r2SCAN+U shifted to the HSE06 gap predicts that CaCo₃Si₄O₁₂ (space group P1) has a refractive index at 589 nm for light polarized at 45° to a of 1.74, a n (λ = 589 nm, E at 45° to b) of 1.75 and a RI at 589 nm (other vibration direction at 45° to the a-axis) of 1.78.

r²SCAN predicts that Tl₂Ag₂CdF₆ (space group C2/m) has an electron density-of-states effective mass of 1.7 m_0, an effective conduction band density of states (300 K) of 5.4e+19 cm^-3, an energy of the next conduction band above the lowest one of 0.59 eV, a m_h of 2.0 m_0, a hole DOS mass m_dh of 4.5 m_0 and an effective density of states in the valence band at 300 K of 2.4e+20 cm^-3.

r2SCAN+U+rVV10 gives Ca₄Cu₃Am₂O₈Cl₄ (space group I4/mmm) an Am-site μ_spin magnitude (incl. SOC) of 5.05 μB.

r²SCAN gives NaCrSe2 (space group R-3m) an electron density-of-states effective mass of 1.2 m_0, an effective conduction band density of states (300 K) of 3.1e+19 cm^-3, an energy of the next same-spin conduction band above the lowest conduction band of 0.83 eV, an absolute energy difference between the majority- and minority-spin conduction band edges of 0.77 eV, a m_h of 2.1 m_0 and a hole DOS mass m_dh of 2.5 m_0.

HSE06 predicts that CaAlNbO₅ (space group C2/c) has a calculated direct band gap of 4.86 eV and a calculated E_g (with SOC) of 4.78 eV.

r2SCAN+rVV10 gives C₁₂H₈CuN₄O₂ (space group P2₁) an electron effective mass m_e* along the a direction of 2.5 m_0 and an electron effective mass along b of 12 m_0.

r2SCAN+SOC predicts that C₁₂H₇N₃OS (space group Cc) has a spin-orbit-induced spin splitting in the valence band of 0.00 meV and a SOC-induced conduction-band spin splitting of 0.00 meV.

r²SCAN predicts that Y2Pd4GaGe3 (space group P-4m2) has an average Bader volume of Y of 16.0 Å^3, an average Bader volume of Pd of 20.4 Å^3, an average Bader volume of Ga of 15.2 Å^3 and an average Bader volume of Ge of 17.7 Å^3.

r²SCAN predicts that Tl₃ZrF₇ (space group R3m) has a convex hull distance ΔE_hull of 5 meV/atom, an energy of cohesion of 4.57 eV atom⁻¹, a theoretical density of 6.69 g/cc and a ΔE_f with SOC of -2.870 eV atom⁻¹.

r²SCAN gives TiMnGa₂ (space group P4/mmm) a C_abs/V of a small sphere in water (400–700 nm) of 13 μm²/μm³ and a C_abs/V of a small sphere in water (700–1350 nm) of 6.3 μm²/μm³.

r²SCAN predicts that SrSiH (space group R3̄m) has a C_abs/V of a small sphere in water (400–700 nm) of 9.4 μm²/μm³ and a C_abs/V of a small sphere in water (700–1350 nm) of 3.7 μm²/μm³.

HSE06 gives AgNiPdO₄ (space group Imma) a maximum absolute site-projected moment within Ni spheres of 1.16 μB and a maximum absolute site-projected moment within O spheres of 0.11 μB.

HSE06 predicts that RbGeH₃ (space group P2₁/m) has a calculated direct band gap of 3.30 eV and a calculated E_g (with SOC) of 3.17 eV.

r2SCAN+SOC predicts that C₁₄H₁₅N₃O (space group P2₁) has a spin-orbit-induced spin splitting in the valence band of 0.00 meV and a SOC-induced conduction-band spin splitting of 0.00 meV.

r2SCAN+rVV10 predicts that Y₄CuTe₂Se (space group P2/m) has a G-modulus of 34.3 GPa, a tensile modulus of 88.1 GPa, a Poisson's ratio σ of 0.28, a theoretical density of 5.94 g/cc, a bulk modulus B of 67.3 GPa and a universal anisotropy index A^U of 1.3.

r²SCAN gives MgZr₄Au₅ (space group P4/mmm) an unscreened free-carrier plasma energy ħω_p of 5.81 eV, a lowest unscreened intraband plasma energy over electric-field directions of 4.94 eV, a lowest plasmon excitation energy of 12.42 eV, a localized surface plasmon resonance quality factor −ε_1/ε_2 at 633 nm of 0.53, an α_s (opaque sample) of 35 % and a daylight transmittance of a 10 nm film of 39 %.

r²SCAN predicts that SrGaF6 (space group Fm-3m) has a real part of the dielectric function at 633 nm of 1.5 and an imaginary part of the dielectric constant at a wavelength of 633 nm of 0.01.

r²SCAN predicts that KH₂PO₄ (space group P1̄) has a 3p orbital population per K atom (occupied states) of 6.0, a centroid of the occupied K 3p PDOS (E_VBM = 0) of -10.77 eV, a 1s orbital population per H atom (occupied states) of 0.4, a centroid of the occupied H 1s PDOS (E_VBM = 0) of -7.63 eV, a 3p orbital population per P atom (occupied states) of 1.1 and a centroid of the occupied P 3p PDOS (E_VBM = 0) of -5.11 eV.

r²SCAN gives ZrTiO4 (space group P21/c) a 4d orbital population per Zr atom (occupied states) of 1.7, a centroid of the occupied Zr 4d PDOS (E_VBM = 0) of -3.65 eV, a 3d orbital population per Ti atom (occupied states) of 1.9, a centroid of the occupied Ti 3d PDOS (E_VBM = 0) of -3.41 eV, a 2p orbital population per O atom (occupied states) of 4.9 and a centroid of the occupied O 2p PDOS (E_VBM = 0) of -2.57 eV.

r2SCAN+rVV10 predicts that (C₂H₆OS)(CHBr₃) (space group Cc) has a convex hull distance ΔE_hull of 209 meV/atom, an energy of cohesion of 3.51 eV atom⁻¹ and a theoretical density of 2.57 g/cc.

r²SCAN predicts that ZrTaZn₆ (space group P4/mmm) has a ΔH_f of -0.19 eV atom⁻¹.

r2SCAN+U predicts that BiNi2BP2O10 (space group P21/m) has a magnitude of the Ni quadrupole coupling constant of 15.5 MHz, a maximum nickel nuclear quadrupole resonance (NQR) frequency of 8.81 MHz, an electric field gradient V_zz at B of 0.48 ×10²¹ V/m², a B quadrupolar asymmetry parameter η_Q of 0.82, a magnitude of the B quadrupole coupling constant of 0.473 MHz and a maximum boron nuclear quadrupole resonance (NQR) frequency of 0.262 MHz.

HSE06 gives CsNpTe₂ (space group R3̄m) a calculated band gap of 1.25 eV.

r²SCAN predicts that Ba₂Mg₆In₃ (space group P6̄2m) has a ρλ product along the least favorable axis of 39.6 ×10⁻¹⁶ Ω m².